Simulation summary

formula  case  theory  remark  result
antipolar orthorhombic (Pbca) ZrO2 with Sc on 12.5% of the cation sites and compensating vacancies on 3.12% of the O sites  clamped to the polar phase's (001) plane at +2% biaxial strain, in its own lowest orientation, one quasi-random Zr28Sc4O62 cell  GGA-PBEsol  not checked against measurements  computed bandgap (counting any defect levels) 3.59 eV
rutile TiO2 with 4 P_Ti + 1 V_Ti per 12 f.u.  lowest-energy config. found, stress σ = 0, s.g. C2  HSE06 on r2SCAN+rVV10 geometries  not checked against measurements; the rutile cell is partly reconstructed  computed bandgap 4.13 eV
GaN:Zn,Zr (16.7 and 16.7 cat%, respectively), layered hexagonal structure with the layers fixed flat  epitaxial constraint: wurtzite-phase (0001), biaxial strain +2%, single quasirandom configuration, Ga32Zn8Zr8N48  HSE06 on r2SCAN+rVV10 geometries  this method missed its lab check  computed bandgap (counting any defect levels) 2.51 eV
zb-Al0.75Sc0.25N:Zn,Si with Zn on 4.17% and Si on 4.17% of cation sites  σ = 0, single SQS configuration, Al32Sc12Si2Zn2N48  HSE06 on r2SCAN+rVV10 geometries  this method missed its lab check  computed bandgap (counting any defect levels) 3.39 eV
zb-AlN:Mg,Mo with Mg on 6.25% and Mo on 2.08% of cation sites  σ = 0, single SQS configuration, Al44Mg3MoN48  HSE06 on r2SCAN+rVV10 geometries  this method missed its lab check  computed bandgap (counting any defect levels) 2.57 eV
wurtzite ZnO with Sn on 2.08% of the cation sites and compensating vacancies on 2.08% of the cation sites  stress-free, one quasi-random Zn46SnO48 cell  HSE06 on r2SCAN+rVV10 geometries  this method missed its lab check  computed bandgap (counting any defect levels) 2.17 eV
polar orthorhombic (Pca21) Hf0.5Zr0.5O2 with Y on 12.5% of the cation sites and compensating vacancies on 3.12% of the O sites  clamped to the polar phase's (001) plane at -2% biaxial strain, in its own lowest orientation, one quasi-random Hf14Zr14Y4O62 cell  HSE06 on r2SCAN+rVV10 geometries  not checked against measurements  computed bandgap (counting any defect levels) 5.33 eV
rutile-phase TiO2 containing 2 In and 1 W in place of Ti atoms per 16 formula units  lowest-energy config. found, stress σ = 0, s.g. P1  DD-PBE0 on r2SCAN+rVV10 geometries  not checked against measurements; the rutile cell can't hold a distortion that may lower it  computed bandgap 3.15 eV
polar orthorhombic (Pca21) HfO2 with Si on 3.12% of the cation sites and Ti on 3.12% of the cation sites  stress-free, one quasi-random Hf30SiTiO64 cell  HSE06 on r2SCAN+rVV10 geometries  not checked against measurements  computed bandgap (counting any defect levels) 4.65 eV
(In, Gd)-codoped AlN in the rocksalt structure (4.17% and 4.17% of cation sites, respectively)  σ = 0, single SQS configuration, Al44In2Gd2N48  r²SCAN  the same calculation in HSE06 missed its lab check; 4f levels left out  computed bandgap (counting any defect levels) 4.16 eV
layered hexagonal ZnO with Ti donors on 4.17% of the cation sublattice and compensating metal-site vacancies on 4.17% of it, flat layers imposed  σ = 0, single SQS configuration, Zn44Ti2O48  HSE06 on r2SCAN+rVV10 geometries  this method missed its lab check  computed bandgap (counting any defect levels) 2.85 eV
cation–anion codoped Pca2₁ Hf0.5Zr0.5O2 (La on 6.25% of cation sites, H on 3.12% of anion sites)  unstressed, a single quasi-random Hf15Zr15La2O62H2 supercell, uniform P reversal in which polar and spacer layers trade places  HSE06 on r2SCAN+rVV10 geometries  the band's highest image may be no saddle; another path to the same state is lower  computed bandgap (at the transition state) 5.84 eV
antipolar orthorhombic (Pbca) ZrO2  clamped to the polar phase's (101) plane at +1% biaxial strain, in its own lowest orientation  HSE06 on r2SCAN+rVV10 geometries  not checked against measurements  computed bandgap 5.42 eV
antipolar orthorhombic (Pbca) Hf0.75Zr0.25O2 with Sr on 3.12% of the cation sites and compensating vacancies on 1.56% of the O sites  stress-free, one quasi-random Hf23Zr8SrO63 cell  r²SCAN  not checked against measurements  computed bandgap (counting any defect levels) 4.54 eV
bilayer of GaSe-type Ga2SSe (Se-Ga-Ga-S from the bottom) on PtSe2 in AbC AbbA stacking  sites labeled bottom to top, uppercase for anions and lowercase for cations, strained to the same lattice parameter  optB86b-vdW  not checked against measurements  computed bandgap 1.16 eV
(Li, Sc)-codoped ZnO in the rocksalt structure (16.7% and 16.7% of cation sites, respectively)  σ = 0, single SQS configuration, Zn32Li8Sc8O48  HSE06 on r2SCAN+rVV10 geometries  this method missed its lab check  computed bandgap (counting any defect levels) 3.72 eV